Compound & Case & Functional & Remark & Activation energy E$_{a}$ with respect to the adsorbed reactant state [eV] & ΔE‡ measured from the separated reactants [eV] \\
\hline
hydroxylated α-quartz SiO$_{2}$(10-10) with 7.6 vicinal silanols nm⁻² & etch step (*O)SiF3 + HF(g) + HF(g) → *OH + HF(g) + SiF4(g) (HF breaking the last Si-O back bond, with a second HF as the proton's relay; once the site has reacted with 2 HF), supercell cross-section 1.31 nm² & r²SCAN+rVV10 & this method missed its lab check on barriers; a higher saddle may lie on the way; the saddle covers only a later part of the step & 1.52 & 0.28 \\